First-principles data

| compound | symmetry | system | measured | theory | remark | result |
|---|---|---|---|---|---|---|
| ZrPdSi | Pnma | - | - | PET-OMat-S (machine-learned potential) | - | modulus of rigidity (Hill average) 81.56 GPa; Hill-averaged Young's modulus 208.3 GPa; Hill-averaged Poisson ratio 0.277; longitudinal wave velocity of the polycrystalline aggregate 5.925 km/s; shear sound speed (polycrystalline) 3.292 km/s; elastic Debye temperature θD 427.9 K |
| LaPtAlO₆ | P312 | - | - | MACE-MPA-0 (machine-learned potential) | - | modulus of rigidity (Hill average) 46.41 GPa; Hill-averaged Young's modulus 124.4 GPa; elastic stiffness constant C11 212.7 GPa; elastic stiffness constant C12 117.5 GPa; elastic stiffness constant C13 90.13 GPa; elastic stiffness constant C33 167.7 GPa |
| PuSi3 | Pm-3m | - | - | MACE-MPA-0 (machine-learned potential) | not the ground state | modulus of rigidity (Hill average) 79.76 GPa; Hill-averaged Young's modulus 182.8 GPa; elastic stiffness constant C11 184.9 GPa; elastic stiffness constant C12 36.64 GPa; elastic stiffness constant C44 83.75 GPa; Hill-averaged Poisson ratio 0.146 |
| CoPd₂CuSn₄ | P3m1 | - | - | PET-OMat-S (machine-learned potential) | - | modulus of rigidity (Hill average) 28.41 GPa; Hill-averaged Young's modulus 77.73 GPa; elastic stiffness constant C11 119.7 GPa; elastic stiffness constant C12 90.95 GPa; elastic stiffness constant C13 79.27 GPa; elastic stiffness constant C33 145.2 GPa |
| Fe₂Co₇Pd₃ | Cm | - | - | EAM (force field) | - | modulus of rigidity (Hill average) 49.32 GPa; Hill-averaged Young's modulus 135.0 GPa; Hill-averaged Poisson ratio 0.369; longitudinal wave velocity of the polycrystalline aggregate 4.989 km/s; shear sound speed (polycrystalline) 2.275 km/s; elastic Debye temperature θD 331.2 K |
| La₄PbAsTe₂ | P2/m | - | - | MACE-MPA-0 (machine-learned potential) | - | modulus of rigidity (Hill average) 28.25 GPa; Hill-averaged Young's modulus 71.19 GPa; Hill-averaged Poisson ratio 0.260; longitudinal wave velocity of the polycrystalline aggregate 3.603 km/s; shear sound speed (polycrystalline) 2.052 km/s; elastic Debye temperature θD 210.0 K |
| Ti3RuZn2 | I4/mmm | I4/mmm order with 67% unlike pairs | - | PET-OMat-S (machine-learned potential) | - | modulus of rigidity (Hill average) 39.87 GPa; Hill-averaged Young's modulus 109.0 GPa; Γ-point frequency of the computational cell's topmost phonon branch 290.4 cm⁻¹; total energy with respect to the P4/mmm-ordered phase 45.71 meV/atom; Hill-averaged Poisson ratio 0.367; longitudinal wave velocity of the polycrystalline aggregate 5.284 km/s |
| PdSnS | Pca2₁ | - | - | r²SCAN | - | modulus of rigidity (Hill average) 50.64 GPa; Hill-averaged Young's modulus 130.8 GPa; Hill-averaged Poisson ratio 0.291; longitudinal wave velocity of the polycrystalline aggregate 4.866 km/s; shear sound speed (polycrystalline) 2.642 km/s |
| Ta₇W | Cmmm | - | - | EAM (force field) | - | modulus of rigidity (Hill average) 74.63 GPa; Hill-averaged Young's modulus 199.5 GPa; Hill-averaged Poisson ratio 0.337; longitudinal wave velocity of the polycrystalline aggregate 4.219 km/s; shear sound speed (polycrystalline) 2.093 km/s; elastic Debye temperature θD 268.5 K |
| CoPdPt | Imm2 | - | - | EAM (force field) | - | modulus of rigidity (Hill average) 70.88 GPa; Hill-averaged Young's modulus 194.5 GPa; Hill-averaged Poisson ratio 0.372; longitudinal wave velocity of the polycrystalline aggregate 4.860 km/s; shear sound speed (polycrystalline) 2.193 km/s; elastic Debye temperature θD 309.0 K |
| Sr₃PbCu₂O₆ | P-1 | P-1 ordering, 44% unlike pairs | - | GGA-PBEsol | - | modulus of rigidity (Hill average) 51.54 GPa; Hill-averaged Young's modulus 133.3 GPa; Γ-point frequency of the computational cell's topmost phonon branch 516.7 cm⁻¹; total energy with respect to the C2-ordered phase 2.722 meV/atom; Hill-averaged Poisson ratio 0.293; longitudinal wave velocity of the polycrystalline aggregate 5.131 km/s |
| V₃WC₄ | P4/mmm | - | - | GFN1-xTB (tight binding) | - | modulus of rigidity (Hill average) 139.7 GPa; Hill-averaged Young's modulus 358.7 GPa; elastic stiffness constant C11 475.1 GPa; elastic stiffness constant C12 231.9 GPa; elastic stiffness constant C13 123.6 GPa; elastic stiffness constant C33 575.8 GPa |
| LuS₂ | C2/m | - | - | r²SCAN | - | modulus of rigidity (Hill average) 37.82 GPa; Hill-averaged Young's modulus 98.10 GPa; Hill-averaged Poisson ratio 0.297; longitudinal wave velocity of the polycrystalline aggregate 4.624 km/s; shear sound speed (polycrystalline) 2.485 km/s |
| MgAl₂Se₂S₂ | C2 | - | - | r²SCAN | - | modulus of rigidity (Hill average) 22.42 GPa; Hill-averaged Young's modulus 57.68 GPa; Hill-averaged Poisson ratio 0.286; longitudinal wave velocity of the polycrystalline aggregate 4.967 km/s; shear sound speed (polycrystalline) 2.718 km/s |
| ZnCdSe2 | R3m | - | - | PET-OMat-S+D3(BJ) (machine-learned potential) | - | modulus of rigidity (Hill average) 19.29 GPa; Hill-averaged Young's modulus 51.77 GPa; elastic stiffness constant C11 82.75 GPa; elastic stiffness constant C12 39.38 GPa; elastic stiffness constant C13 37.67 GPa; elastic stiffness constant C33 98.76 GPa |
| Nb4Pt2In5 | P2/m | - | - | PET-MAD-S 1.6 (machine-learned potential) | - | modulus of rigidity (Hill average) 62.26 GPa; Hill-averaged Young's modulus 160.0 GPa; Hill-averaged Poisson ratio 0.285; longitudinal wave velocity of the polycrystalline aggregate 4.421 km/s; shear sound speed (polycrystalline) 2.424 km/s; elastic Debye temperature θD 301.4 K |
| Ti₄RuZn | P4/mmm | - | - | MACE-MPA-0 (machine-learned potential) | - | modulus of rigidity (Hill average) 62.97 GPa; Hill-averaged Young's modulus 164.1 GPa; elastic stiffness constant C11 240.1 GPa; elastic stiffness constant C12 73.64 GPa; elastic stiffness constant C13 108.4 GPa; elastic stiffness constant C33 190.0 GPa |
| Al₄Ti₃O₁₂ | R-3 | - | - | MACE-MPA-0 (machine-learned potential) | - | modulus of rigidity (Hill average) 117.0 GPa; Hill-averaged Young's modulus 298.6 GPa; elastic stiffness constant C11 392.6 GPa; elastic stiffness constant C12 166.1 GPa; elastic stiffness constant C13 139.4 GPa; elastic stiffness constant C33 333.9 GPa |
| MnCoGe | I4mm | - | - | SevenNet-l3i5 (machine-learned potential) | doubtful: it relaxed to a cell whose proportions differ from the given one's by over 8% | modulus of rigidity (Hill average) 45.68 GPa; Hill-averaged Young's modulus 121.9 GPa; elastic stiffness constant C11 179.3 GPa; elastic stiffness constant C12 129.9 GPa; elastic stiffness constant C13 109.8 GPa; elastic stiffness constant C33 115.9 GPa |
| Ti₄W₅ | P-3m1 | - | - | PET-OMAD-S (machine-learned potential) | - | modulus of rigidity (Hill average) 34.67 GPa; Hill-averaged Young's modulus 97.93 GPa; elastic stiffness constant C11 232.2 GPa; elastic stiffness constant C12 159.5 GPa; elastic stiffness constant C13 157.4 GPa; elastic stiffness constant C33 263.3 GPa |
| Hg₃ZnTe₄ | Amm2 | - | - | Stillinger-Weber (force field) | - | modulus of rigidity (Hill average) 15.89 GPa; Hill-averaged Young's modulus 42.66 GPa; Hill-averaged Poisson ratio 0.342; longitudinal wave velocity of the polycrystalline aggregate 2.959 km/s; shear sound speed (polycrystalline) 1.449 km/s; elastic Debye temperature θD 152.1 K |
| Co₂Pd₂Ni₃ | R3m | - | - | EAM (force field) | - | modulus of rigidity (Hill average) 59.81 GPa; Hill-averaged Young's modulus 159.8 GPa; elastic stiffness constant C11 258.0 GPa; elastic stiffness constant C12 121.0 GPa; elastic stiffness constant C13 104.8 GPa; elastic stiffness constant C33 281.2 GPa |
| Nb2W2CN2 | C2 | C2 order | - | PET-MAD-S 1.6 (machine-learned potential) | - | modulus of rigidity (Hill average) 111.5 GPa; Hill-averaged Young's modulus 296.9 GPa; Γ-point frequency of the computational cell's topmost phonon branch 722.4 cm⁻¹; total energy with respect to the Imm2-ordered phase -9.611 meV/atom; Hill-averaged Poisson ratio 0.332; longitudinal wave velocity of the polycrystalline aggregate 6.047 km/s |
| V₂Pd₃ | I4/mmm | - | - | PET-MAD-S 1.6 (machine-learned potential) | - | modulus of rigidity (Hill average) 80.65 GPa; Hill-averaged Young's modulus 211.1 GPa; elastic stiffness constant C11 327.9 GPa; elastic stiffness constant C12 66.76 GPa; elastic stiffness constant C13 149.3 GPa; elastic stiffness constant C33 269.3 GPa |
| Sc5C3N | P63mc | - | - | r²SCAN | - | modulus of rigidity (Hill average) 40.26 GPa; Hill-averaged Young's modulus 109.1 GPa; elastic stiffness constant C11 181.2 GPa; elastic stiffness constant C12 111.8 GPa; elastic stiffness constant C13 90.48 GPa |
| Pd3Co3Pt2Ni2 | P4mm | - | - | EAM (force field) | - | modulus of rigidity (Hill average) 60.84 GPa; Hill-averaged Young's modulus 165.3 GPa; elastic stiffness constant C11 291.3 GPa; elastic stiffness constant C12 126.0 GPa; elastic stiffness constant C13 174.5 GPa; elastic stiffness constant C33 226.2 GPa |
| VCoSi | R-3m | - | - | SevenNet-l3i5 (machine-learned potential) | - | modulus of rigidity (Hill average) 18.66 GPa; Hill-averaged Young's modulus 54.19 GPa; elastic stiffness constant C11 231.7 GPa; elastic stiffness constant C12 196.3 GPa; elastic stiffness constant C13 158.0 GPa; elastic stiffness constant C33 222.8 GPa |
| VPO₅ | P4/nmm | initial structure: P4/nmm | - | PET-OMAD-S (machine-learned potential) | - | modulus of rigidity (Hill average) 31.59 GPa; Hill-averaged Young's modulus 78.45 GPa; elastic stiffness constant C11 241.1 GPa; elastic stiffness constant C12 89.98 GPa; elastic stiffness constant C13 15.49 GPa; elastic stiffness constant C33 18.80 GPa |
| Ce₂PdGe | P2₁/m | - | - | MACE-MPA-0 (machine-learned potential) | - | modulus of rigidity (Hill average) 18.46 GPa; Hill-averaged Young's modulus 50.37 GPa; Hill-averaged Poisson ratio 0.365; longitudinal wave velocity of the polycrystalline aggregate 3.330 km/s; shear sound speed (polycrystalline) 1.537 km/s; elastic Debye temperature θD 177.7 K |
| Nb | Im-3m | - | shear modulus 37.5 GPa (bcc), Poisson's ratio 0.38, longitudinal speed of sound 5100 m/s (bcc, 293 K), transverse speed of sound 2.1 km/s (polycrystal, 293 K), Debye temperature 275 K (bcc, calorimetric, approximate) | HISS | doubtful | modulus of rigidity (Hill average) 23.93 GPa; Hill-averaged Poisson ratio 0.439; longitudinal wave velocity of the polycrystalline aggregate 5.059 km/s; shear sound speed (polycrystalline) 1.664 km/s; elastic Debye temperature θD 215.7 K |
| Pb₇S₃Se₃Te | R3m | - | - | SevenNet-0 (machine-learned potential) | - | modulus of rigidity (Hill average) 20.48 GPa; Hill-averaged Young's modulus 53.22 GPa; elastic stiffness constant C11 69.25 GPa; elastic stiffness constant C12 26.33 GPa; elastic stiffness constant C13 36.29 GPa; elastic stiffness constant C33 60.92 GPa |
| LaZr2Ir2 | I4/mmm | - | - | PET-OMat-S (machine-learned potential) | - | modulus of rigidity (Hill average) 29.30 GPa; Hill-averaged Young's modulus 81.30 GPa; elastic stiffness constant C11 179.5 GPa; elastic stiffness constant C12 96.79 GPa; elastic stiffness constant C13 92.60 GPa; elastic stiffness constant C33 162.4 GPa |